Calculated properties

## gas-phase reaction Zn(C2H5)Cl → ZnHCl + C2H4
RPBE//PBE0-D3(BJ) results
remark: not checked against measurements
heat of reaction, ΔH, at 298 K: 90.7 kJ mol⁻¹

## oxygen vacancy (V_O) close to the interface between amorphous HfO2 and amorphous InGa3Zn2O8, layer: amorphous InGa3Zn2O8, distance from interface 1: 6.3 Å, bonded atoms: 2 Ga + 1 In
DFT-HSE06 results
remark: one site in one model; a metastable level; the glass itself may hold the carrier; a nearby site is lower; a lower state of another sort isn't counted; a lower structure may be missing; this method missed its lab check; includes rebonding
vertical defect level above the valence band edge of amorphous InGa3Zn2O8, charge state +1 to +2: 0.39 eV
Franck-Condon shift in the final state of the +1 → +2 charge transition: 2.37 eV
mass-weighted displacement ΔQ between charge states +2 and +1: 15.6 amu^½ Å

## Si28B6P4O75 model of BPSG with three B and two P for every 14 Si, reaction P-O + H2O → P-OH + H-O of one molecule with one P-O bond, at one 1.57 Å bond picked for a low transition state, with the attacked P bonded to 4 O, and the leaving O to 1 P and 1 Si at an angle of 128° to the bond, in the product
r²SCAN+rVV10 results
remark: the glass is a bond-switching model
QTAIM charge of the attacked P center: 3.74 e
Bader charge on the leaving O atom: -1.45 e
Bader charge on the O atom of the molecule: -1.44 e
transferred-H Bader charge: 0.65 e

## Ga2O3 in the amorphous phase, O atom (bonded to 3 Ga; to 4 Ga without the defect; 3.26 Å from the defect) at an O vacancy (charge +2; the missing O was bonded to 3 Ga; nearest metals Ga at 2.2 Å, Ga at 2.4 Å, Ga at 2.7 Å, Ga at 3.4 Å and Ga at 3.5 Å)
DFT-r2SCAN results
remark: not checked against measurements; a learned potential made the glass; without the cell's charged background, about 0.2 eV higher per unit of positive charge; with the core hole its sign may differ
initial-state O 1s core-level binding energy shift relative to the O average in the defect-free film: -0.15 eV
initial-state contribution to the O 1s binding energy shift, referenced to the same atom with no defect present: -0.10 eV

## restructured amorphous InGaZnO4 surface bearing OH groups following uptake of 3.4 HF per nm², removal of one surface atom as InF3(g), surface unit cell of 1.16 nm²
r²SCAN+rVV10 results
remark: not checked against measurements; a rebuilt layer, which a real surface needn't reach; an upper bound; one patch of a glass that a learned potential made
ΔE_rem (minimum over sites found, any ligands supplied by the surface): 5.02 eV

## substrate-free film of 6 cation layers cut parallel to (10-10) from a wurtzite-type AlN crystal (P63mc), equilibrium in-plane lattice, per-area values based on the as-cut area, adsorbate-free
one-shot HSE06 on r²SCAN+rVV10 orbitals and geometries results
remark: not checked against measurements; the k-mesh can miss a band edge
electron affinity from the bulk CBM, averaged over both surfaces: 1.24 eV

## Ge(100)-(2×1) with two H per dimer, one on each dimer atom, reaction Ge-H* + BCl3 → Ge-Cl* + BHCl2, 1.28 nm² surface unit cell, gas-phase pressure of 10 Pa
transition-state theory on HSE06-D3(BJ)//r²SCAN+rVV10 results
remark: r2SCAN+rVV10 missed its lab check on sticking probabilities
Arrhenius activation energy E_a with the adsorbed state as initial state, T = 250 °C: 0.47 eV
log10 k_fwd (k_fwd in s⁻¹, adsorbed reactant) at 250 °C: 8.1
log10 of the reverse rate constant in s⁻¹ at 250 °C: 7.4
log10 of the reaction probability at 250 °C: -5.1

## aqueous cleavage of the Si-O bond of Si(OH)2-O in the ring Si(OH)2O(Si(OH)2O) (a cluster model of strained SiO2) by OH⁻, 1 M etchant, 3 more waters treated explicitly, associative channel
r²SCAN-D4/SMD//B3LYP-D4 results
remark: this method missed its lab check
G_rel of the reactant complex (RC) at 25 °C, with the infinitely separated reactants set to zero: -42.9 kJ mol⁻¹
free energy of activation from the separated reactants to the first transition state at 25 °C (Si–O bond formation with 2 hydrogen transfers): -7.1 kJ mol⁻¹
ΔG of the adduct intermediate with respect to the separate reactants at 25 °C: -64.0 kJ mol⁻¹
ΔG‡(TS2) with respect to the separated reactants for Si–O bond scission at 25 °C: -61.5 kJ mol⁻¹
G(product complex) − G(separated reactants) at 25 °C: -119.6 kJ mol⁻¹

## Ti4 cluster on Cu(100), adsorbed without reacting with the surface
RPBE results
remark: the same calculation in r2SCAN+rVV10 missed its lab check; its magnetic state differs between methods
energy of the heaped or upright form less the flat-lying form: 0.90 eV

## strained Si0.75Ge0.25(001)-(2×1):H, lattice-matched in plane to Si (strain −1.0%), reaction Si2H6(g) + H* → SiH3* + SiH4(g) (exchange with a surface group; the molecule's Si atom gives one of its own H atoms to the leaving group, and takes the surface's) at a surface Si atom, surface cell area 2.36 nm²
rev-vdW-DF2//r²SCAN+rVV10 results
remark: not checked against measurements; one random arrangement of the alloy
reactant adsorption energy (negative if bound): -0.35 eV
reaction energy from separated reactants to separated products: -0.32 eV
reaction energy from separated reactants to adsorbed products, before desorption: -0.47 eV
E_des (product): 0.15 eV

## CH3* on Rh(211), 1.07 nm² surface supercell
rev-vdW-DF2 results
remark: the surface itself rearranges; at best metastable in rev-vdW-DF2
integral adsorption energy per adsorbate at 14.1 nm⁻² (negative if bound): -1.38 eV

## SiO2(101) (α-cristobalite, single SiOH: 4.9 nm⁻²), F atom (bonded to Si; accepting an H bond from O; one of 2 alike) of intact adsorbed SiF2, adsorption density 0.61 nm⁻²
PBEsol ΔSCF on r²SCAN+rVV10 geometries results
remark: not checked against measurements; at best metastable, as a reacted form is lower
F 1s core-level shift with respect to Si-bound F in gaseous SiF2: -1.50 eV